Calculated properties

| Compound | Symmetry | Theory | Result |
|---|---|---|---|
| C16H18BrNO2 | P2_1, No. 4 | r2SCAN+rVV10 | computed minimum direct band gap 4.26 eV |
| Th2N2Se | P6_3/mmc, No. 194 | HSE06 | computed minimum direct band gap 2.43 eV; computed E_g^SOC 2.18 eV; computed SOC-corrected minimum direct gap 2.40 eV |